Simulation summary

O vacancy with added F near the amorphous SiO2/amorphous InGaZnO4 interface, d_int = 1.2 Å (in a-InGaZnO4, from interface #2) by HSE06 hybrid DFT (remark: one site in one model; shallow levels aren't counted) => stable charge state q for any EF in the a-InGaZnO4 gap 1 e
V_O defect in the interface region of a-HfO2 on a-InGaZnO4, 2.0 Å deep in the a-InGaZnO4 layer measured from interface 2, bonded to 2 Ga, 1 In and 1 Zn by r2SCAN meta-GGA (remark: one site in one model; shallow levels aren't counted; a nearby site is lower; a lower state of another sort isn't counted; a lower structure may be missing) => stable charge state q for any EF in the a-InGaZnO4 gap 2 e
Ga on Al's site near the interface of amorphous Al2O3 on amorphous InGaZnO4, 0.5 Å into the amorphous Al2O3 from interface 1, at a site bonded to 4 O by HSE06 hybrid DFT (remark: one site in one model; shallow levels aren't counted) => stable charge state q for any EF in the a-InGaZnO4 gap 0.00 e